{"formula": "Lu₅Sn₃O", "sg": "#69", "case": "P on the O site (P_O), 1 out of 4", "xc": "GAM", "electronic DOS in a window of about ±0.4 eV centered on the Fermi energy [states/eV per atom]": 0.627}
{"formula": "Ga₃B₅N₄As₄", "sg": "#8", "xc": "rMS-RPBEl", "remark": "doubtful", "electronic DOS in a window of about ±0.4 eV centered on the Fermi energy [states/eV per atom]": 0.122}
{"formula": "Sc₄SnC₂Sb", "sg": "#187", "xc": "SOGGA11", "electronic DOS in a window of about ±0.4 eV centered on the Fermi energy [states/eV per atom]": 0.341}
{"formula": "TiMo", "sg": "Pmmn", "case": "neutral Ti-on-Mo antisite (8-fold site), 32-atom cell", "xc": "DFT-PBEsol", "electronic DOS in a window of about ±0.4 eV centered on the Fermi energy [states/eV per atom]": 1.104}
{"formula": "MgFeBi₂O₆", "sg": "#146", "case": "Ca on the Mg site (Ca_Mg), 1 out of 4", "xc": "DFT (LDA)", "electronic DOS in a window of about ±0.4 eV centered on the Fermi energy [states/eV per atom]": 0.291, "spin polarisation in the vicinity of the Fermi level [%]": -41.22, "net spin magnetic moment per cell [μB]": 13.5, "largest on-site spin moment [μB]": 2.961}
{"formula": "Zr₅ScNbRh₅", "sg": "#1", "case": "dopants close together", "xc": "HSEsol", "electronic DOS in a window of about ±0.4 eV centered on the Fermi energy [states/eV per atom]": 0.493}
{"formula": "La₃Cu₈Zn", "sg": "#156", "case": "neutral La-site vacancy (V_La) (next to 12 Cu, 1 La and 3 Zn), 36-atom supercell", "xc": "DFT-r2SCAN", "electronic DOS in a window of about ±0.4 eV centered on the Fermi energy [states/eV per atom]": 0.529}
{"formula": "FeNiAs", "sg": "P-62m", "case": "Co substituting for Ni, 1 in 9", "xc": "DFT-r2SCAN", "remark": "not the ground state", "electronic DOS in a window of about ±0.4 eV centered on the Fermi energy [states/eV per atom]": 0.599, "spin polarisation in the vicinity of the Fermi level [%]": -24.26, "net spin magnetic moment per cell [μB]": 24.72, "largest on-site spin moment [μB]": 2.873}